With r2SCAN+U, we obtain for the (010) surface of Na2TiCl4 [Pbam] (ending in Cl over Na, from the bulk band edges) an electron affinity of 2.00 eV.

In experiments on V2O5 (Pmmn), the cohesive energy is 5.68 eV per atom (atomization enthalpy at 298 K, from measured heats, thermochemical cycle) and the density is 3.4 g/cm³ (α). With r2SCAN+rVV10, we obtain for alpha-vanadium pentoxide [Pmmn] an energy above hull of 13 meV/atom, a cohesive energy of 5.94 eV/atom and a density of 3.50 g/cm³.

With r2SCAN with HSE06 band edges, we obtain for a native oxygen interstitial in orthorhombic antimony trioxide [Pccn] (remark: further charges may be stable) a transition level above valence band (0/-2) of 1.58 eV and a transition level below conduction band (0/-2) of 1.61 eV.

Calculations on a neutral vacant oxygen site in α-quartz germanium dioxide (q=0) with CCSD(T) embedded in RPA+ (remark: this method missed its lab check) yield a formation energy (against half a free O2 molecule) of 3.78 eV.

Calculations on a scandium antisite on the barium site in monoclinic BaSc2Si3O10 [P2_1/m] with r2SCAN with HSE06 band edges yield a transition level above valence band (+1/0) of 4.60 eV, a transition level below conduction band (+1/0) of 2.24 eV, a transition level above valence band (0/-2) of 5.81 eV, a transition level below conduction band (0/-2) of 1.03 eV, a transition level above valence band (-2/-3) of 6.41 eV and a transition level below conduction band (-2/-3) of 0.43 eV.

Calculations on tetragonal GdZnAsO (101) [P4/nmm] (top layer Gd, then ZnO, from the bulk band edges) with r2SCAN yield an electron affinity of 1.76 eV.

With r2SCAN+rVV10, we obtain for triclinic AuAsTe [P-1] a formation energy of 0.01 eV per atom.

Calculations on orthorhombic Ca2Pt2Ag (001) [Immm] (top layer Ca, then Pt2Ag) with r2SCAN yield a work function of 2.22 eV.

Calculations on Cl on O's site in monoclinic RbTaO3 [C2/m] (site 4i at 0.33 0 0.91) with r2SCAN with HSE06 band edges yield a zero phonon line (hole capture at charge 0) of 4.25 eV, a relaxation energy (hole capture at charge 0) of 1.05 eV, a mean phonon energy (hole capture at charge 0) of 75 meV, a lower bound on the Huang Rhys factor (hole capture at charge 0) of 14.0, a classical barrier to nonradiative capture (hole capture at charge 0) of 2.44 eV and an emission peak if radiative (hole capture at charge 0) of 3.20 eV.

Calculations on the (100) surface of TlAgSe [Pnma] (ending in half a plane of Tl over AgSe, AgSe and 2 Tl) with r2SCAN yield an outer atoms move out from slab middle (Tl) of -0.24 Å.

With r2SCAN, we obtain for an isolated Cu solute atom in cubic La5Ru3Al2 [I2_13] (remark: it replaces Al; with a chemical potential of -1.09 eV for the replaced atom) a heat of solution from its element of -0.08 eV.

Calculations on tetragonal SrFeCoGe2 (101) [I-4m2] (top layer Ge, then Co) with r2SCAN yield a work function of 4.53 eV.

Calculations on trigonal calcium magnesium nitride (0001) [P-3m1] (top layer Mg, then N) with r2SCAN yield an empty surface states below conduction bottom of 1.26 eV and a tensile surface stress averaged over directions of 3.2 N/m.

Calculations on an isolated La solute atom in orthorhombic SrPdIn2 [Cmcm] with r2SCAN (remark: it replaces Sr; with a chemical potential of -1.25 eV for the replaced atom) yield a heat of solution from its element of -1.53 eV.

With r2SCAN+rVV10, we obtain for Sn3(P2O7)2 [P-1] a calculated least direct gap with spin-orbit coupling of 3.97 eV.

Calculations on a vacant barium site in tetragonal BaMgO2 [P4/nmm] with r2SCAN with HSE06 band edges (remark: further charges may be stable) yield a transition level above valence band (-1/-2) of 1.13 eV and a transition level below conduction band (-1/-2) of 3.06 eV.